At the HSE06 level, C₁₀H₁₀CrO₅S (P1̄) shows a calculated least direct gap of 3.27 eV and a calculated band gap with spin-orbit coupling of 3.24 eV.

At the HSE06 level, Rb₃TaTe₄ (I4̄3m) shows a calculated least direct gap of 2.01 eV, a calculated band gap with spin-orbit coupling of 1.85 eV and a calculated least direct gap with spin-orbit coupling of 1.85 eV.

At the HSE06 level, C₂H₈Cl₅Hg₂N (P2₁/c) shows a calculated least direct gap of 3.82 eV, a calculated band gap with spin-orbit coupling of 3.75 eV and a calculated least direct gap with spin-orbit coupling of 3.79 eV.

At the r2SCAN+U level, K₂LiMn(CO₃)(PO₄) (P2₁/m) shows a calculated least direct gap of 3.84 eV.

At the HSE06 level, NaBaAs (P6̄2m) shows a calculated least direct gap of 1.39 eV and a calculated band gap with spin-orbit coupling of 1.37 eV.

According to HSE06, LiCaMnH₈ (I4̄) has a calculated least direct gap of 3.99 eV and a calculated band gap with spin-orbit coupling of 3.62 eV.

According to r²SCAN, MnIn₂Zr₂S₆ (C2/m) has a calculated least direct gap of 1.11 eV.

At the HSE06 level, C₁₂H₈MnN₄S₂ (C2/c) shows a calculated least direct gap of 3.07 eV.

According to HSE06, SrAgScTe₃ (C2/m) has a calculated least direct gap of 1.00 eV, a calculated band gap with spin-orbit coupling of 0.68 eV and a calculated least direct gap with spin-orbit coupling of 0.95 eV.

At the r2SCAN+rVV10 level, KPI₄ (C2) shows a calculated least direct gap of 2.01 eV and a calculated band gap with spin-orbit coupling of 1.87 eV.

At the HSE06 level, Ca₆PS₄ (Cmcm) shows a calculated least direct gap of 0.27 eV.

According to HSE06, Mg₆SnO₈ (Fm3̄m) has a calculated least direct gap of 5.57 eV, a calculated band gap with spin-orbit coupling of 5.57 eV and a calculated least direct gap with spin-orbit coupling of 5.57 eV.